Calculated properties

CaPdAg4 (space group #216) by optB86b-vdW -> volume 19.0 Å³/atom
Ge2ZnS2Te (space group #156) by PET-OMAD-S (machine-learned potential) -> volume 20.9 Å³/atom
Al3B2As5 (space group #160) by DFT (LDA) -> formation energy -0.11 eV/atom
Pb3SnS4 (space group #38), (001) biaxial strain, ε = +0.8% by optB86b-vdW -> volume 25.5 Å³/atom
Ca2ThTeS3 (space group #38) by DFT-PBEsol -> bulk modulus 39 GPa
Mg2Zn2SeTe3 (space group #8) by vdW-DF3-opt2 -> volume 29.4 Å³/atom
β-MoSi2 (space group #180) by MACE-MPA-0 (machine-learned potential) -> formation energy -0.48 eV/atom; vs lab value: MoSi2 (I4/mmm): formation enthalpy = -31.48 kcal/mol (298 K)
Al5AsSb4 (space group #160), [0001]–[11-20] shear strain: +1.5% by hybrid DFT (HSE06) -> mean distance to the nearest neighbour 2.601 Å, shortest distance from As to its first shell of neighbours 2.471 Å, longest distance from As to its first shell of neighbours 2.585 Å
Ca2SbF (space group Pmmn) by WC -> volume 24.8 Å³/atom
Ni2Sn3 (space group #194) by DFT (LDA) -> volume 17.9 Å³/atom
CsO4I (space group #141) by HSE06+BSE -> binding energy of the lowest direct exciton 3.244 eV, energy of the lowest bright exciton 2.837 eV
CdTe (space group #160) by RS-DDH -> calculated band gap 1.54 eV; vs lab value: CdTe (F-43m): band gap = 1.44 eV (298 K)
thortveitite-type Sc2Ge2O7 by DFT (r2SCAN) -> calculated smallest direct gap 5.170 eV
PtNi5 (space group #187), (0001) biaxial strain, ε = -1.5% by HSEsol -> density of states within about 0.2 eV of the Fermi level 0.340 states/eV per atom, spin polarisation near the Fermi level -35.01 %, largest spin moment on one atom 1.114 μB
In5As4Sb (space group #119) by PET-OMAD-S (machine-learned potential) -> formation energy -0.16 eV/atom
Li2MgCdAs2 (space group P-4m2), on the lattice of Li2MgCdP2 by DFT (LDA) -> calculated band gap 0.99 eV
Ga3PSb2 (space group #156) by DFT (r2SCAN) -> volume 25.9 Å³/atom
MgInGaO4 (space group #160), (0001) biaxial strain, ε = -2% by SevenNet-l3i5 (machine-learned potential) -> energy relative to the unstrained cell 7.515 meV/atom, mean in-plane stress, positive in tension -5.150 GPa
RaCd2Bi2 (space group P-3m1) by hybrid DFT (HSE06) -> calculated band gap 0.00 eV
Sn2OFBr (space group #67), [010]–[001] shear strain: +1.8% by DFT (r2SCAN) -> static dielectric constant 46.3
Mg4GeSe2S3 (space group #8) by PET-OMAD-S (machine-learned potential) -> shear modulus (Hill average) 44.82 GPa, Young's modulus (Hill average) 110.3 GPa, highest zone-centre vibration of the computed cell 281.1 cm⁻¹, energy of mixing from Mg4GeS5 and Mg4GeSe5 in the I4 structure 7.623 meV/atom, Poisson's ratio (Hill average) 0.231, longitudinal speed of sound in a polycrystal 5.864 km/s
Rb3YBr6 (space group #148) by AM05 (remark: doubtful: it includes the strain energy of another functional's geometry) -> formation energy -1.89 eV/atom
TaVGa (space group #74), +1% biaxial (100) strain at constant perpendicular cell length by DFT (r2SCAN) (remark: without LO-TO splitting) -> highest zone-center phonon frequency 391 cm-1
RbCdP (space group #187) by hybrid DFT (HSE06) -> calculated smallest direct gap 0.907 eV